Simulation summary

[DFT (LDA)] VPtTe4 [P2/m] (remark: doubtful: it includes the strain energy of another functional's geometry): E_form = -0.3 eV atom⁻¹